Computed values

formula & symmetry & system & method & remark & result \\
\hline
Cs2MnBr6 & - & (111) film, about 12 Å thick (on the ordered crystal's own axes), with Tl for the outermost Cs & DFT-PBEsol & - & largest on-site spin moment 2.915 μB \\
β-NaFeO2-type LiInS$_2$ (100) & - & 13.8 Å thick & r2SCAN+D3(BJ)-ATM & - & ionization potential (IP) 6.16 eV \\
MgSc4Zr & P4/mmm & - & rVV10 & doubtful: it includes the strain energy of another functional's geometry & formation enthalpy 0.01 eV/atom \\
Cd7HgS7Se & Cm & Ga substituting for Cd (site 4 of 5), 1 in 14 & r2SCAN-L & - & calculated widest DOS gap near the Fermi level E$_F$ 0.844 eV; calculated HOMO-LUMO gap 0.000 eV \\
KHgSe & - & (001) film, about 7 Å thick (on the ordered crystal's own axes), with Rb for the outermost K & optB88-vdW & - & ionization potential (IP) 2.88 eV \\
EuI2 & P21/c & (001) surface, 7.7 Å film & DFT-HSE06 & - & E$_{vac}$ − E$_{CBM}$ 2.17 eV \\
Ga$_6$NP$_2$As$_3$ & No. 5 & neutral antisite gallium on the arsenic sublattice (Ga$_{As}$) (site 1 of 3), 36 atoms per supercell, pure elements as reference & DFT-HSE06 & doubtful: it includes the strain energy of another functional's geometry & formation energy 2.59 eV \\
Sc2Ge2Te5 & Cm & (010) surface, 11.7 Å film & DFT-r2SCAN & - & E$_{vac}$ − E$_{CBM}$ 3.77 eV \\
La$_3$Au$_2$Ag$_3$ (10$\bar{1}$0) & No. 189 & 12.9 Å thick & PET-MAD-S 1.6 (machine-learned potential) & - & E$_{surf}$ 1.12 J m⁻² \\
TaNi4Ga & C2/m & (100) surface, 4.2 Å film & HISS & doubtful: the k-mesh, or the interpolation on it, may be too coarse & E$_{vac}$ − E$_F$ 4.49 eV \\
Ba2ZnO3 & C2/c & As substituting for O (site 1 of 4), 1 in 12 & LDA+U & doubtful: the moment doesn't fit the electron count, so bands are partly filled on this k-mesh & M$_{tot}$ per cell 0.501 μB; largest on-site spin moment 0.151 μB \\
Sn2S3 & - & neutral S vacancy (4-fold site) in a sheet, 30-atom cell & TASK & - & ionization potential (IP) 5.37 eV \\
BiTeCl & No. 186 & nanosheet, 3L & r2SCAN+D3(BJ) & - & average electron effective mass 0.19 mₑ \\
Sr$_2$Hf$_3$S$_8$ & No. 12 & - & DFT-r2SCAN & - & unit-cell edge length a 14.32 Å; cell length b 7.570 Å; unit-cell edge length c 6.477 Å \\
SrLaO$_4$ (010) & No. 8 & 6.1 Å thick & DFT-r2SCAN & - & E$_{surf}$ 0.81 J m⁻² \\
Hf2TiTe6 & - & neutral Ti-on-Te antisite (next to 3 Hf) in a sheet, 27-atom cell, from the pure elements & DFT-HSE06 & doubtful: it includes the strain energy of another functional's geometry & formation energy 4.14 eV \\